DFT results

ferroelectric orthorhombic hafnium(IV) oxide, nitrogen-scandium pair (NO–ScHf), charge +1, spin 1/2, on the O site with 3 Hf at a mean 2.10 Å, about C1 symmetry, nucleus: O with 4 Hf at 2.12 to 2.29 Å, 2.5 Å from the atom with the most spin
functional: HSE06 hybrid DFT
remark: the electron may be partly the host's own
isotropic ¹⁷O hyperfine coupling a: -6.69 MHz
axial ¹⁷O hyperfine coupling b (A∥ = a + 2b): -2.94 MHz
quadrupole coupling eQVzz/h of ¹⁷O: -1.49 MHz
field-gradient asymmetry η: 0.71
net spin on the atom (in its Voronoi cell): 0.015 electrons
net s spin on the atom (in its PAW sphere): 0.001 electrons